Computed values

Compound  Symmetry  System  Functional  Remark  Result
w-boron nitride  P6_3mc, #186  [1-100]–[11-20] shear strain: +3.38%  non-SCC DFTB (tight binding)  -  wavenumber of the lowest-lying optical phonon at the Brillouin zone centre (negative if imaginary) 461.1 1/cm
Cd3MnAs2I2  P3m1, #156  spins antiparallel between neighbouring (10-10) planes  DFT-HSE06  -  highest spin magnetic moment among all atomic sites 4.443 Bohr magnetons
AgInBr4  P3m1, #156  -  DFT (LDA)  -  cell volume per atom 25.4 Å³ per atom
TiHfC2  P4/mmm  -  DFT-PBE  -  cell volume per atom 11.5 Å³ per atom
ZnSnBr6  -  sheet  DFT (LDA)  -  in-plane ⟨Y2D⟩ 23.43 N/m
HfWSiC  Pmmm, #47  -  DFT-r2SCAN  doubtful  ⟨vF⟩ 5.314 10⁵ m/s
SnGe4Si  P2_1, #4  -  MACE-MPA-0 (machine-learned potential)  without LO-TO splitting  maximum zone-center phonon frequency (no LO-TO splitting) 316 1/cm
beta-dilithium sulfate  P2_1/c, #14  -1.5% [010] uniaxial strain  r²SCAN+D3(BJ)  -  electron effective mass m* 0.63 mₑ